{"compound": "GaAlNP", "space_group": "Pm", "system": "Ge at the N position (next to 3 Al and 1 Ga), 1 in every 8 substituted", "method": "DFT-LDA", "N(E) within ~0.4 eV of EF [states/eV per atom]": 0.127}
{"compound": "alpha-SnO", "system": "Cu at the Sn position, 1 in every 16 substituted", "method": "DFT-LDA", "remark": "doubtful: it includes the strain energy of another functional's geometry", "energy of substitution [eV]": 2.1}
{"compound": "WMoGeSi3", "space_group": "Amm2", "system": "Al at the Ge position, 1 in every 6 substituted", "method": "r²SCAN", "N(E) within ~0.4 eV of EF [states/eV per atom]": 0.152}
{"compound": "BiSbAs2O10", "space_group": "P-1", "system": "neutral Sb on the As site, 28-atom supercell, referenced to the pure elements", "method": "GGA-PBE", "defect formation enthalpy ΔHf [eV]": 0.4}
{"compound": "TiNb2MoN4", "space_group": "P-6m2", "method": "GGA-PBE", "N(E) within ~0.2 eV of EF [states/eV per atom]": 0.511}
{"compound": "C49 TiSi2", "space_group": "Cmcm", "system": "(001)-oriented surface, 7.1 Å slab", "method": "PET-OMat-S (machine-learned potential)", "surface energy γ [J/m²]": 1.7}
{"compound": "PtNi2Si6", "space_group": "P-3m1", "method": "GGA-PBE", "length of lattice vector a [Å]": 3.941, "c lattice constant [Å]": 9.698, "D_calc [g/cc]": 6.123, "average nearest-neighbor distance ⟨dNN⟩ [Å]": 2.363, "shortest interatomic distance [Å]": 2.326}
{"compound": "tetragonal WSi2", "space_group": "I4/mmm", "system": "(100) surface, 4.8 Å film", "method": "PET-OMat-S (machine-learned potential)", "surface energy γ [J/m²]": 2.5}
{"compound": "Hf5ZrN6", "space_group": "P-6m2", "method": "GGA-PBEsol", "elastic constant C33 [GPa]": 574.5, "elastic constant C44 [GPa]": 137.2, "polycrystalline Poisson's ratio ν (Hill average)": 0.245}
{"compound": "TaNbO5", "space_group": "Pmc2_1", "system": "Hf at the Ta position, 1 in every 4 substituted", "method": "HSEsol", "theoretical maximum gap around the Fermi energy [eV]": 3.422, "theoretical energy of the lowest unoccupied state relative to the highest occupied state [eV]": 0.000, "total spin moment ms of the cell [μ_B]": 0.997, "highest spin moment of any atom [μ_B]": 0.137}
{"compound": "Li9PN2", "space_group": "R-3m", "method": "WC", "average electron effective mass [m_e]": 0.36}
{"compound": "GeSi3", "space_group": "R3m", "system": "neutral Si vacancy (next to 3 Ge and 1 Si), under +1% of biaxial strain in the (0001) plane ({111} on the underlying cubic axes), 52-atom cell, Si-rich", "method": "MACE-MPA-0 (machine-learned potential)", "defect formation enthalpy ΔHf [eV]": 2.2}
{"compound": "Sb2S3", "space_group": "R-3m", "system": "sheet, 3 layers", "method": "r²SCAN+D3(BJ)", "cleavage energy [J/m²]": 0.3}
{"compound": "WTiN2", "space_group": "P-3m1", "system": "(11-20)-oriented surface, 8.6 Å slab", "method": "RPBE", "N(E) within ~0.2 eV of EF [states/eV per atom]": 0.455}
{"compound": "WTiSiGe", "space_group": "Pmm2", "system": "neutral Ge-on-W antisite, 32-atom cell, from the pure elements", "method": "PET-MAD-S 1.6 (machine-learned potential)", "defect formation enthalpy ΔHf [eV]": 0.6}
{"compound": "In2Al3P5", "space_group": "Imm2", "method": "PBE+D3", "remark": "doubtful: it includes the strain energy of another functional's geometry", "E_form [eV/atom]": -0.5}